magnesium manganese telluride MgMnTe2 (P-4m2, #115), window: 50 140; r²SCAN; strongest infrared line between 50 and 140 cm⁻¹: 54 cm⁻¹; strength of the strongest infrared line between 50 and 140 cm⁻¹: 0 km/mol per formula unit; strength per volume of all the infrared lines between 50 and 140 cm⁻¹: 0.00 km/mol per Å³; share of the strongest infrared line between 50 and 140 cm⁻¹ in the strength of all: 0.00 %; highest vibration at Γ, without the longitudinal shift: 262 cm⁻¹